DFT results

Crystal; Case; Method; Remark; avg. ICOHP(Au–Au) of intact backbonds before modification (lifted surface Au bound to 2 added Cl) [eV]; avg. ICOHP, intact back bonds to Au (modified surface, lifted surface Au bonded to 2 added Cl) [eV]
Au(111) surface carrying 6.9 adsorbed chlorine atoms per nm², with no termination before adsorption; 0.87 nm² cell; r2SCAN+rVV10; "a rebuilt layer, which a real surface needn't reach; from a provisional projection"; -0.74; -0.36